Calculated properties

compound  system  functional  remark  ΔE_r for forming the adsorbed products from the non-interacting reactants [eV]  energy of the separated products relative to the separated reactants [eV]  energy of desorption of the volatile product [eV]
a-HfO₂ slab with 6.7 surface OH per nm²  reaction O-H* + CoCp(CO)2 → O-Co(CO)2* + CpH (CoCp(CO)2 = dicarbonyl(cyclopentadienyl)cobalt), 1.19 nm² periodic slab model  ωB97M-V//r²SCAN+rVV10  not checked against measurements; one patch of a glass that a learned potential made; other bonds change too  0.50  0.57  0.07